[PBEsol] Cs2KLa3Se5Te (Cm): Hill-averaged shear modulus G_H = 17.57 GPa, isotropic Young's modulus in the Voigt–Reuss–Hill (VRH) scheme = 44.59 GPa, highest Gamma-point phonon wavenumber of the calculated cell = 159.6 cm^-1, alloy formation enthalpy from the C2/m parent compounds Cs2KLa3Te6 and Cs2KLa3Se6 = 4.572 meV per atom, VRH Poisson's ratio = 0.269, longitudinal sound velocity v_l (polycrystalline) = 3.366 km s⁻¹
[Stillinger-Weber (force field)] Hg2Se3TeZn2 (Pm): Hill-averaged shear modulus G_H = 23.55 GPa, isotropic Young's modulus in the Voigt–Reuss–Hill (VRH) scheme = 62.34 GPa, VRH Poisson's ratio = 0.324, longitudinal sound velocity v_l (polycrystalline) = 3.606 km s⁻¹, v_t (polycrystal) = 1.840 km s⁻¹, Θ_D (elastic) = 205.2 K
[PET-OMat-S (machine-learned potential)] Ba2Mg4SSe5 (C2): Hill-averaged shear modulus G_H = 23.89 GPa, isotropic Young's modulus in the Voigt–Reuss–Hill (VRH) scheme = 60.95 GPa, highest Gamma-point phonon wavenumber of the calculated cell = 285.4 cm^-1, alloy formation enthalpy from the Immm parent compounds BaMg2S3 and BaMg2Se3 = 0.607 meV per atom, VRH Poisson's ratio = 0.276, longitudinal sound velocity v_l (polycrystalline) = 4.298 km s⁻¹
[rigid-ion Morse (force field)] Ca2ZnO3 (P21/m): Hill-averaged shear modulus G_H = 58.15 GPa, isotropic Young's modulus in the Voigt–Reuss–Hill (VRH) scheme = 151.3 GPa, VRH Poisson's ratio = 0.301, longitudinal sound velocity v_l (polycrystalline) = 6.793 km s⁻¹, v_t (polycrystal) = 3.623 km s⁻¹, Θ_D (elastic) = 525.0 K
[PET-OMAD-S+D3(BJ) (machine-learned potential)] Hg2MgTe6Zn3 (P3m1): Hill-averaged shear modulus G_H = 13.90 GPa, isotropic Young's modulus in the Voigt–Reuss–Hill (VRH) scheme = 38.00 GPa, C11 = 66.19 GPa, C12 = 41.23 GPa, C13 = 31.33 GPa, C33 = 87.48 GPa
[PET-OMat-S (machine-learned potential)] AgIr3Sr2 (R-3m): Hill-averaged shear modulus G_H = 47.77 GPa, isotropic Young's modulus in the Voigt–Reuss–Hill (VRH) scheme = 125.7 GPa, C11 = 205.9 GPa, C12 = 110.3 GPa, C13 = 60.57 GPa, C33 = 167.1 GPa
[PET-OMAD-S (machine-learned potential)] AlPd (R-3m): Hill-averaged shear modulus G_H = 53.38 GPa, isotropic Young's modulus in the Voigt–Reuss–Hill (VRH) scheme = 143.5 GPa, C11 = 190.7 GPa, C12 = 134.9 GPa, C44 = 82.27 GPa, VRH Poisson's ratio = 0.344
[PET-OMat-S (machine-learned potential)] NbPt2V (P4/mmm): Hill-averaged shear modulus G_H = 117.6 GPa, isotropic Young's modulus in the Voigt–Reuss–Hill (VRH) scheme = 300.9 GPa, C11 = 315.6 GPa, C12 = 207.7 GPa, C13 = 149.3 GPa, C33 = 399.6 GPa